Calculated properties

Within HSE06, interstitial K in gamma-InSe [R3m] (remark: this charge state isn't settled) is found to have a closest potassium–selenium distance, charge state +1 of 2.95 angstrom.